Compound  Case  Functional  Remark  Defect level (0/-1) above EV of a-SiO2 [eV]  Thermodynamic transition level (0/-1), energy below the conduction band minimum of amorphous SiO2 [eV]
interstitial H near the interface of nitrided SiO2 on 4H-SiC(11-20)  6.8 Å into the 4H-SiC from interface 2, bonded to 1 C at charge +1, bonded to 4 Si at charge -1  HSE06  one site in one model; a metastable level; this method missed its lab check  3.82  3.65